First-principles data

r2SCAN+U+rVV10 predicts that C4H6NiO6 (P21/c, no. 14) has a mean on site force constant (Ni) of 242 N/m, a mean on site force constant (H) of 229 N/m, a mean on site force constant (C) of 845 N/m and a mean on site force constant (O) of 459 N/m.

r²SCAN predicts that GaCaLiN2 (P21/c, no. 14) has a mean on site force constant (Li) of 86 N/m, a mean on site force constant (Ca) of 140 N/m, a mean on site force constant (Ga) of 266 N/m and a mean on site force constant (N) of 188 N/m.

r²SCAN predicts that Sr3PbF8 (I4/mmm) has a mean on site force constant (Sr) of 128 N/m, a mean on site force constant (Pb) of 108 N/m and a mean on site force constant (F) of 67 N/m.

r²SCAN gives Re2La3O10 (C2/m, no. 12) a mean on site force constant (La) of 159 N/m, a mean on site force constant (Re) of 709 N/m and a mean on site force constant (O) of 201 N/m.

r²SCAN predicts that BaO (P63/mmc, no. 194) has a mean on site force constant (Ba) of 89 N/m and a mean on site force constant (O) of 57 N/m.

r²SCAN gives Zn2OS (I-42d, no. 122) a mean on site force constant (Zn) of 135 N/m, a mean on site force constant (O) of 179 N/m and a mean on site force constant (S) of 170 N/m.

r²SCAN gives delafossite CuLaO2 (R-3m, no. 166) a mean on site force constant (La) of 176 N/m, a mean on site force constant (Cu) of 193 N/m and a mean on site force constant (O) of 170 N/m.

r²SCAN predicts that Na3AsS3 (P213, no. 198) has a mean on site force constant (Na) of 31 N/m, a mean on site force constant (As) of 193 N/m and a mean on site force constant (S) of 93 N/m.